Computed values

## Al2O3-on-GaN heterostructure with (0001) substrate orientation, added F atom (bonded to 1 Al at 1.82 Å and 1 Ga at 1.91 Å with an angle of 137°; 0.8 Å into the amorphous Al2O3 from the interface at the Ga face (0001) of GaN) at an O vacancy with added 2 F (charge 0; 0.7 Å into the amorphous Al2O3 from the interface at the Ga face (0001) of GaN) in a stack
HSE06 results
remark: one small model of the interface; the glass has partly ordered
IAO-derived net atomic charge q(F) in the ground state: -0.47 e

## HfO2/SiO2 on Si0.75Ge0.25(001) strained to Si, added F atom (bonded to 1 Si at 1.63 Å; 0.4 Å into the Si0.75Ge0.25 from the Si0.75Ge0.25/SiO2 interface at the channel's upper face) at an O vacancy with added 2 F (charge 0; 0.2 Å into the Si0.75Ge0.25 from the Si0.75Ge0.25/SiO2 interface at the channel's upper face) in a stack
HSE06 results
remark: one small model of the interface; the alloy is an ordered stand-in
IAO-derived net atomic charge q(F) in the ground state: -0.55 e